DFT results

1. alpha-Al2O3 in R-3c, N on O's site next to interstitial H, charge -1, spin 1/2, about C1 symmetry, nucleus: O with 4 Al at 1.85 to 1.94 Å and 1 H at 2.03 Å, 2.03 Å from the atom with the most spin: HSE06 (remark: this charge is never the stable one) smallest-magnitude principal value of the ¹⁷O hyperfine tensor -31.8 MHz, ¹⁷O HFC principal value A$_{ii}$ (second largest in magnitude) -31.8 MHz, ¹⁷O A-tensor eigenvalue of largest magnitude -59.5 MHz, core contribution to the ¹⁷O Fermi contact term 6.77 MHz
2. reactant complex of the gas-phase reaction Si(CH3)3(OCH3) + Si(OH)3(Si(OH)3) → Si(CH3)3(Si(OH)3) + Si(OH)3(OCH3), singlet; second reactant: a molecular model of an oxygen vacancy, which is an Si-Si bond; surface modeled: silica: ωB97M-V//ωB97X-D3(BJ) (remark: not checked against measurements) H − H(separated reactants) at 298 K -38.9 kJ mol⁻¹
3. gas-phase reaction e + CH$_{2}$FCH$_{2}$F → CH$_{2}$FCHF + H⁺ + 2e, parent molecule: 1,2-difluoroethane: CCSD(T)//ωB97X-D3(BJ) thermochemical threshold at 0 K 17.83 eV
4. gaseous NbS, name: niobium monosulfide: ωB97M-V//ωB97X-D3(BJ) (remark: not checked against measurements; a ground state's spin is unsure; spin-contaminated) adiabatic electron affinity (EA_a) 1.28 eV, vertical photodetachment energy of the anion 1.31 eV
5. gas-phase reaction MoOCl4 + Si(NH2)(OSiH3)3 → Mo(OSi(OSiH3)3)(NH2)Cl4, second reactant: a molecular model of an amino group on oxide; surface modeled: silicon oxynitride: transition-state theory with Eckart tunneling on ωB97M-V//ωB97X-D3(BJ) (ωB97X-V for some structures) (remark: not checked against measurements) log10(k$_{∞}$/cm³ molecule⁻¹ s⁻¹) at 100 °C -29.5, log10(k$_{∞}$/cm³ molecule⁻¹ s⁻¹) at 200 °C -27.0, log10(k$_{∞}$/cm³ molecule⁻¹ s⁻¹) at 300 °C -25.3, log10(k$_{∞}$/cm³ molecule⁻¹ s⁻¹) at 400 °C -24.1
6. 4H-silicon carbide, Si vacancy paired with a Mg-on-Si substitution, 4H polytype, charge +1, spin 3/2, on the quasi-cubic site of Si and the quasi-cubic site of Si, about C1 symmetry: DD-PBE0 on HSE06 geometries (remark: such values missed their lab check; a state with opposed spins is lower; the ground state is unsure; not corrected for spin contamination; values under 150 MHz may be the supercell's) spin-spin dipolar zero-field splitting parameter D -945 MHz, magnitude of the zero-field splitting parameter E (spin-spin contribution only) 63 MHz
7. a free-standing (111) film of 2 cation layers cut from non-polar orthorhombic (Pbcn) ZrO2, indexed on a 5.0 × 5.6 × 5.2 Å cell, bare: r2SCAN+rVV10 (remark: not checked against measurements) E$_{rel}$ of the parent crystal (reference: bulk monoclinic P21/c) 142.5 meV per cation
8. gas-phase reaction Rh(iPr-amd)(cod) → Rh(cod) + iPr-amd, cod: 1,5-cyclooctadiene, iPr-amd: N,N'-diisopropylacetamidinato: a collision-limit estimate on ωB97M-V//PBE0-D3(BJ) (remark: not checked against measurements) upper limit of log10 k∞ (k∞ in s⁻¹) at 200 °C -20.1, upper limit of log10 k∞ (k∞ in s⁻¹) at 300 °C -12.8, upper limit of log10 k∞ (k∞ in s⁻¹) at 400 °C -7.6